{"compound": "rhombohedral Ge₃Sn₂S₃Se₂", "space_group": "R3m", "system": "external pressure of 2 GPa", "method": "PET-OMAD-S (machine-learned potential)", "minimum optical phonon frequency ω_min at the Γ point (imaginary modes negative) [cm^-1]": 40.85}
{"compound": "rhombohedral In₃Ga₄P₄As₃", "space_group": "R3m", "method": "GFN1-xTB (tight binding)", "minimum optical phonon frequency ω_min at the Γ point (imaginary modes negative) [cm^-1]": 10.36}
{"compound": "BaSbH", "space_group": "R3m", "method": "PET-MAD-S 1.6 (machine-learned potential)", "minimum optical phonon frequency ω_min at the Γ point (imaginary modes negative) [cm^-1]": 92.59}
{"compound": "D03 Fe₃Ge", "system": "+3% (110) biaxial strain, out-of-plane dimension fixed", "method": "PBEsol", "minimum optical phonon frequency ω_min at the Γ point (imaginary modes negative) [cm^-1]": 184.1}
{"compound": "trigonal Y₃LuO₆", "space_group": "P3m1", "method": "PBEsol", "minimum optical phonon frequency ω_min at the Γ point (imaginary modes negative) [cm^-1]": 73.41, "mean high-frequency relative permittivity": 4.532, "orientation-averaged phonon thermal conductivity at room temperature [W/(m·K)]": 3.486, "κ_ph(300 K) perpendicular to the c axis [W/(m·K)]": 3.842, "lattice contribution to the c-axis thermal conductivity at room temperature [W/(m·K)]": 2.775, "direction-averaged lattice contribution to the thermal conductivity at room temperature with every element isotopically pure [W/(m·K)]": 3.488}
{"compound": "tetragonal Mg₄GeSe₅", "space_group": "I4/m", "method": "HSEsol", "minimum optical phonon frequency ω_min at the Γ point (imaginary modes negative) [cm^-1]": -51.94}
{"compound": "Ti3Pt", "space_group": "Pm-3n", "system": "+4.5% shear strain between [001] and [110]", "method": "PBEsol", "minimum optical phonon frequency ω_min at the Γ point (imaginary modes negative) [cm^-1]": 113.9}
{"compound": "Mn2CoGe", "space_group": "F-43m", "system": "+0.75% uniaxial strain along [001]", "method": "r²SCAN", "minimum optical phonon frequency ω_min at the Γ point (imaginary modes negative) [cm^-1]": 154.1}
{"compound": "VSCl", "space_group": "C2/m", "method": "rVV10", "minimum optical phonon frequency ω_min at the Γ point (imaginary modes negative) [cm^-1]": 125.5}
{"compound": "orthorhombic Pt₂In₂B", "space_group": "Immm", "method": "PET-MAD-S 1.6 (machine-learned potential)", "minimum optical phonon frequency ω_min at the Γ point (imaginary modes negative) [cm^-1]": 62.54}
{"compound": "hexagonal cobalt monotelluride (CoTe)", "space_group": "P6₃/mmc", "method": "LDA", "minimum optical phonon frequency ω_min at the Γ point (imaginary modes negative) [cm^-1]": 117.5}
{"compound": "Cd3Zn3S2Te4", "space_group": "Cm", "system": "+1% biaxial strain in the (001) plane", "method": "HSE06", "minimum optical phonon frequency ω_min at the Γ point (imaginary modes negative) [cm^-1]": 27.97}
{"compound": "rhombohedral CsRbSn₂O₃", "space_group": "R3̄m", "system": "-2.4% (101̄0) biaxial strain", "method": "LDA", "minimum optical phonon frequency ω_min at the Γ point (imaginary modes negative) [cm^-1]": 25.18}
{"compound": "orthorhombic In₆P₅As", "space_group": "C222", "method": "PBEsol", "minimum optical phonon frequency ω_min at the Γ point (imaginary modes negative) [cm^-1]": 56.26, "orientation-averaged phonon thermal conductivity at room temperature [W/(m·K)]": 36.22, "direction-averaged lattice contribution to the thermal conductivity at room temperature with every element isotopically pure [W/(m·K)]": 36.40}
{"compound": "Ta₃AlC₂ MAX phase", "system": "[0001] axis strained uniaxially by +1%", "method": "PBEsol", "minimum optical phonon frequency ω_min at the Γ point (imaginary modes negative) [cm^-1]": 48.43}
{"compound": "trigonal CsRb₂Br₃", "space_group": "P3̄m1", "method": "HSE06", "minimum optical phonon frequency ω_min at the Γ point (imaginary modes negative) [cm^-1]": 39.47}
{"compound": "rhombohedral ZnRhF₆", "space_group": "R3̄", "system": "+1.6% (0001) biaxial strain", "method": "PBEsol", "minimum optical phonon frequency ω_min at the Γ point (imaginary modes negative) [cm^-1]": 119.9}
{"compound": "rhombohedral LuInSe₂", "space_group": "R3̄m", "method": "PET-OMat-S (machine-learned potential)", "minimum optical phonon frequency ω_min at the Γ point (imaginary modes negative) [cm^-1]": 41.04}
{"compound": "rhombohedral In₄Ga₃As₇", "space_group": "R3m", "method": "PET-OMAD-S (machine-learned potential)", "minimum optical phonon frequency ω_min at the Γ point (imaginary modes negative) [cm^-1]": 25.98, "orientation-averaged phonon thermal conductivity at room temperature [W/(m·K)]": 11.14, "κ_ph(300 K) perpendicular to the c axis [W/(m·K)]": 12.13, "lattice contribution to the c-axis thermal conductivity at room temperature [W/(m·K)]": 9.162, "direction-averaged lattice contribution to the thermal conductivity at room temperature with every element isotopically pure [W/(m·K)]": 11.19}
{"compound": "V2RuNiSn2", "space_group": "I-42d", "method": "r²SCAN", "minimum optical phonon frequency ω_min at the Γ point (imaginary modes negative) [cm^-1]": 83.83}
{"compound": "trigonal GaAlWO₆", "space_group": "P3̄1c", "method": "PBEsol", "minimum optical phonon frequency ω_min at the Γ point (imaginary modes negative) [cm^-1]": 110.8, "mean high-frequency relative permittivity": 5.307, "static refractive index n(0) averaged over directions": 2.304, "optical anisotropy Δn (n_e − n_o)": -0.147}
{"compound": "tetragonal Cs₂AsCl₅", "space_group": "I4mm", "system": "same cell size and shape as Fr₂AsCl₅", "method": "r²SCAN", "minimum optical phonon frequency ω_min at the Γ point (imaginary modes negative) [cm^-1]": 36.34, "mean high-frequency relative permittivity": 2.671, "static refractive index n(0) averaged over directions": 1.634, "optical anisotropy Δn (n_e − n_o)": -0.129}
{"compound": "tetragonal VCo₃Al₂", "space_group": "P4/mmm", "method": "PET-OMat-S (machine-learned potential)", "minimum optical phonon frequency ω_min at the Γ point (imaginary modes negative) [cm^-1]": 150.1}
{"compound": "rhombohedral H₄SnNCl₃", "space_group": "R3", "method": "LDA", "minimum optical phonon frequency ω_min at the Γ point (imaginary modes negative) [cm^-1]": 57.14}